Computed values

## interstitial O near the a-SiO$_2$/a-InGaZnO$_4$ interface, 1.8 Å into the amorphous InGaZnO4 from interface 1, bonded to 1 In + 1 Si + 1 Zn at charge +2, bonded to 1 In + 1 Si + 1 Zn at charge -2
HISS results
remark: one site in one model; includes a wider rearrangement of the stack; the defect moves or rebonds away from this site; not converged with the cell's size; its depth differs with its charge; the same calculation in HSE06 missed its lab check
E(0/-2) − E$_V$, with E$_V$ of amorphous InGaZnO$_4$: 2.27 eV

## V_O–La complex (2 La in place of 2 Hf adjacent to the vacancy) near the HfO$_2$/InGaZnO$_4$ interface (both amorphous), 5.7 Å into the amorphous HfO2 from interface 1
HSE06 results
remark: one site in one model; a metastable level; involves a charge at which the stack's own anions bond to each other; this method missed its lab check
E(+2/+1) − E$_V$, with E$_V$ of amorphous InGaZnO$_4$: 2.37 eV

## substitutional C on an O site with added H near the amorphous Al$_2$O$_3$/amorphous InGaZnO$_4$ interface, 0.1 Å into the amorphous InGaZnO4 from interface 2
HISS results
remark: one site in one model; a metastable level in HSE06; the glass itself may hold the carrier; the passivant doesn't stay bonded at the defect; includes a wider rearrangement of the stack; an unsure charge correction; the same calculation in HSE06 missed its lab check
E(+7/+5) − E$_V$, with E$_V$ of amorphous InGaZnO$_4$: 3.32 eV